First-principles data

aluminum and phosphorus co-doped Hf0.5Zr0.5O2, antipolar orthorhombic phase (Pbca), at 3.12% and 3.12% of cation sites, respectively, zero external stress, random alloy modelled by one Hf15Zr15AlPO64 SQS / DFT (r2SCAN) (remark: not checked against measurements) / minimum pseudocubic lattice parameter: 5.024 Å / intermediate pseudocubic lattice parameter: 5.082 Å / longest pseudocubic lattice constant: 5.244 Å
Nd-doped orthorhombic Pbcn HfO2 with 6.25% of cation sites doped and charge-compensating O vacancies on 1.56% of O sites, lattice-matched to the polar phase's (001) plane under -2% biaxial strain, own minimum-energy orientation, cation disorder from a single Hf30Nd2O63 SQS / r2SCAN+rVV10 (remark: not checked against measurements) / minimum pseudocubic lattice parameter: 4.940 Å / intermediate pseudocubic lattice parameter: 5.153 Å / longest pseudocubic lattice constant: 5.680 Å